Calculated properties

HfCuGaGe in P4/nmm, no. 129 | r2SCAN meta-GGA | wavelength (dip in reflectance): 530 nm | reflectance (dip in reflectance): 42 %
ScMgNi4 in F-43m, no. 216 | r2SCAN meta-GGA | wavelength (dip in reflectance): 440 nm | reflectance (dip in reflectance): 45 %
Sc3Zr5N8 in R-3m, no. 166 | r2SCAN meta-GGA | wavelength (dip in reflectance): 460 nm | reflectance (dip in reflectance): 3 %
CaLaNiSi in R3m, no. 160 | r2SCAN+rVV10 | wavelength (dip in reflectance): 550 nm | reflectance (dip in reflectance): 40 %
PuRu3C in Pm-3m, no. 221 | r2SCAN meta-GGA | wavelength (dip in reflectance): 440 nm | reflectance (dip in reflectance): 46 %
ordered Sr0.5Ca0.5Ga2 in Immm, no. 71 | r2SCAN meta-GGA | wavelength (dip in reflectance): 480 nm | reflectance (dip in reflectance): 30 %
LaPdPtIn in P-6m2, no. 187 | r2SCAN meta-GGA | wavelength (dip in reflectance): 560 nm | reflectance (dip in reflectance): 36 %
Y3Pd2Ge4 in C2/m | r2SCAN meta-GGA | wavelength (dip in reflectance): 450 nm | reflectance (dip in reflectance): 38 %
Ca2Pt2Zn3 in C2/m, no. 12 | r2SCAN meta-GGA | wavelength (dip in reflectance): 410 nm | reflectance (dip in reflectance): 38 %
VMoNi2 in P4/mmm | r2SCAN meta-GGA | wavelength (dip in reflectance): 470 nm | reflectance (dip in reflectance): 58 %
Zr4PdPt3 in Pm, no. 6 | r2SCAN meta-GGA | wavelength (dip in reflectance): 410 nm | reflectance (dip in reflectance): 40 %
Ac2AuO2 in I4/mmm, no. 139 | r2SCAN meta-GGA | wavelength (dip in reflectance): 660 nm | reflectance (dip in reflectance): 5 %